First-principles data

Crystal, Symmetry, Case, Functional, Remark, on-site IFC of Sr (softest axis) [eV/Å²], Sr self-force constant in the principal direction of intermediate stiffness [eV/Å²], Sr self-force constant along the stiffest principal axis [eV/Å²]
ZnInGaO4, R3m, "Sr on Ga's site, ordered model, charge -1", HSE06, its small supercell probably lowers the symmetry, 15.1, 15.2, 15.3